DFT results

Q: What does SOGGA11 give for ScIr$_2$In in No. 123?
A: The average DOS within approximately ±0.4 eV of the Fermi level is 0.231 states/eV per atom.

Q: What does DFT (r2SCAN) give for a neutral Al-on-Nb antisite (next to 3 Al, 6 Co, 6 Mn and 1 Nb) in Nb3Mn5Co3Al in P3m1 (36-atom cell) (remark: doubtful)?
A: The average DOS within approximately ±0.4 eV of the Fermi level is 0.912 states/eV per atom, the spin polarization near the Fermi level is -5.25 %, the total spin magnetic moment of the cell is 21.53 μ_B and the largest local spin magnetic moment μ$_{spin}$ is 2.362 μ_B.

Task: estimate the DFT-LDA result for a neutral native niobium interstitial in potassium hexachloroniobate(IV) (K$_2$NbCl$_6$) in No. 164 (supercell of 27 atoms).
Answer: average DOS within approximately ±0.4 eV of the Fermi level 0.562 states/eV per atom

Task: estimate the hybrid DFT (HSE06) result for HfNb$_5$Pd$_4$Al$_6$ in No. 38.
Answer: average DOS within approximately ±0.4 eV of the Fermi level 0.392 states/eV per atom and mixing energy relative to Hf$_3$Pd$_2$Al$_3$ and Nb$_3$Pd$_2$Al$_3$ in the P$\bar{6}$2m structure 4.794 meV/atom

Task: estimate the v2-sregTM result for a neutral native titanium interstitial in Zr$_3$Ti$_2$Pt$_3$ in No. 193 (supercell of 32 atoms).
Answer: average DOS within approximately ±0.4 eV of the Fermi level 1.067 states/eV per atom

Task: estimate the DFT (PBEsol) result for iron replacing molybdenum in TaMo$_2$ in No. 139 (site fraction 1/18).
Answer: average DOS within approximately ±0.4 eV of the Fermi level 0.550 states/eV per atom, spin polarization near the Fermi level 9.80 %, total spin magnetic moment of the cell 0.713 μ_B and largest local spin magnetic moment μ$_{spin}$ 0.991 μ_B

Q: What does OFR2 give for Ti$_2$CAs in No. 194?
A: The average DOS within approximately ±0.4 eV of the Fermi level is 0.556 states/eV per atom.

Q: What does DFT-LDA give for silver replacing tantalum in TaIrSi in No. 62 (site fraction 1/8)?
A: The average DOS within approximately ±0.4 eV of the Fermi level is 0.419 states/eV per atom.

Task: estimate the DFT-LDA result for Na substituting for Zr in 1T-ZrTe2 in P-3m1 (1 in 9).
Answer: average DOS within approximately ±0.4 eV of the Fermi level 0.393 states/eV per atom

Q: What does hybrid DFT (HSE06) give for a neutral aluminum antisite on the silver site (site 1 of 3) in ordered BaAg$_2$Ga$_{1.5}$Al$_{0.5}$ in No. 21 (supercell of 30 atoms)?
A: The average DOS within approximately ±0.4 eV of the Fermi level is 0.469 states/eV per atom.

Task: estimate the mBEEF result for Sr$_2$MgIr$_3$Sb$_4$ in No. 21.
Answer: average DOS within approximately ±0.4 eV of the Fermi level 0.503 states/eV per atom

Task: estimate the r2SCAN+rVV10 result for tungsten replacing molybdenum (site 3 of 3) in Mo$_7$CrN$_8$ in No. 156 (site fraction 1/14).
Answer: average DOS within approximately ±0.4 eV of the Fermi level 0.390 states/eV per atom